Computed values

Cu(111) (clean surface), reaction Ru(EtCp)2 → C14H17Ru* + H* (by C-H scission; Ru(EtCp)2 = bis(ethylcyclopentadienyl)ruthenium) at a full inhibitor layer of (dimethylamino)dimethyl(octyl)silane (bound by SiMe2(nOct)(NMe2) → SiC12H28N* + ½ H2; 1.3 per nm²), less one molecule per cell,, 1.48 nm² supercell by r2SCAN+rVV10 -> Bader charge of the reacting Cu atom at the transition state 0.11 e, Bader charge of the reacting C atom at the transition state -0.31 e, Bader charge of the reacting H atom at the transition state -0.07 e